DFT results

Al3GaSb4 in P-43m, (001) biaxial strain, ε∥ = +2%, ε⊥ = 0 / HSE06@PBE / calculated smallest valence-to-conduction band gap at the same k-point 1.105 eV